Computed values

Within r²SCAN, the (11-20) surface of CdZn4Se2Te3 (R3m) (8.4 Å film) is found to have a surface energy of 0.24 J/m2.
A Mo atom occupying a Sc lattice site (Mo_Sc) in LaSc2O4 (I41/amd) (1 out of 8) was studied in HSE06, where its substitution energy equals 2.75 eV.
Within r²SCAN, Mg2Cd2PdPtCu6 (R3m) is found to have a density of states within about 0.4 eV of the Fermi level of 0.292 states/eV per atom and an energy of mixing from Mg4PdPtCu6 and Cd4PdPtCu6 in the R-3m structure of -13.10 meV/atom.
Within PBEsol, ScZrBi (P4/nmm) (remark: without LO-TO splitting) is found to have a highest zone-center phonon of 236 cm-1.
Within LDA, a neutral Si-on-Mg antisite (Si_Mg) in MgRuCoSi (F-43m) (32-atom supercell) is found to have a density of states within about 0.4 eV of the Fermi level of 0.480 states/eV per atom.
ordered Pd3Te0.25Se0.25S0.5 (Imm2) was studied in MACE-MPA-0 (machine-learned potential) (remark: doubtful: it relaxed to a cell whose proportions differ from the given one's by over 8%), where its highest zone-centre vibration of the computed cell equals 299.9 cm⁻¹.
Within PBEsol, a Zr atom occupying a Ta lattice site (Zr_Ta) in tantalum monocarbide (P63/mmc) (1 out of 18) is found to have a density of states within about 0.4 eV of the Fermi level of 0.408 states/eV per atom.
Within PBEsol, Sr2CeAu6Ge6 (Fmmm) is found to have a volume of 20.7 Å³/atom.
The (010) surface of Ba2Se3 (P-1) (film thickness 4.9 Å) was studied in HSE06, where its ionization potential equals 4.59 eV.
Rb2NaP (P63/mmc) was studied in r²SCAN, where its formation energy equals -0.36 eV/atom.
A two-dimensional crystal of Ti3VTe8 (R-3m) (1L) was studied in HSE06+D3(BJ) (remark: doubtful: the cells may be in different spin or electronic states, so their differences needn't come from the stated change), where its spin polarisation near the Fermi level equals 19.84 % and its largest spin moment on one atom equals 1.991 μB.
Within LDA, a W atom occupying a Zr lattice site (W_Zr) in zirconium monosulfide (P4/nmm) (doped with 5% tungsten) is found to have a density of states within about 0.4 eV of the Fermi level of 0.540 states/eV per atom.
Within r²SCAN, the (100) surface of ReCr2O6 (P42/mnm) (film thickness 9.0 Å) is found to have a magnetic moment of 0.78 μB/atom.
Ge substituting for Al (site 3 of 3) in SrAl12 (C2/m) (1 in 24) was studied in r²SCAN, where its density of states within about 0.4 eV of the Fermi level equals 0.391 states/eV per atom.
Rh2CoCu2Al5 (Amm2) was studied in r²SCAN (remark: doubtful), where its lowest optical phonon at the zone centre (negative if imaginary) equals 39.83 cm⁻¹.
Within HSE06, Sr4Zn4BiAs3F4 (I4mm) is found to have an energy of mixing from SrZnBiF and SrZnAsF in the P4/nmm structure of 13.35 meV/atom.
The (100) surface of Ni3Fe (P4/nmm) (film thickness 3.7 Å) was studied in BLYP, where its work function equals 3.79 eV.
The (100) surface of MgLa2Co2 (P4/mbm) (10.9 Å film) was studied in PBEsol, where its density of states within about 0.2 eV of the Fermi level equals 0.755 states/eV per atom.
BaPtPdAl2 (Cmme) was studied in HISS, where its density of states within about 0.4 eV of the Fermi level equals 0.469 states/eV per atom.
Within mBEEF, a Ge atom occupying a vanadium lattice site (Ge_V) in CsCl-type VRu (doped with 6.25% germanium) is found to have a spin polarisation near the Fermi level of 60.55 %, a net spin moment of the cell of 12.68 μB and a largest spin moment on one atom of 1.158 μB.
ZrNi12 (I4/mmm) was studied in HSE06, where its density of states within about 0.4 eV of the Fermi level equals 0.325 states/eV per atom, its spin polarisation near the Fermi level equals -10.76 % and its largest spin moment on one atom equals 0.837 μB.
SrYAu2Al2 (Pmn21) was studied in MACE-MPA-0 (machine-learned potential), where its formation energy equals -0.67 eV/atom.
The (101) surface of Y4ScAg5 (P4/mmm) (film thickness 10.3 Å) was studied in LDA, where its density of states within about 0.2 eV of the Fermi level equals 0.953 states/eV per atom.
Within HSE06, Rb2Cd2OSe2 (P-1) is found to have a volume of 27.7 Å³/atom.